Simulation summary

Calculations on MgHg2Zn2S5 (space group Imm2) with GW (G0W0 from PBEsol) yield a calculated minimum direct band gap of 1.416 eV.
Calculations on Fr2Na3Cl5 (space group C2/m) with HSE06 (remark: doubtful) yield a hole effective mass mh* harmonically averaged over directions of 3.864 m0.